crystal; space group; case; method; remark; surface energy γ [J m⁻²]
Fe4Ir; I4/m; (110) surface, 4.6 Å film; r2SCAN; doubtful: it includes the strain energy of another functional's geometry; 2.61
tetragonal Ru2CoAl3(101) surface; #123; 13.9 Å thick film; HISS; doubtful: it includes the strain energy of another functional's geometry; 2.87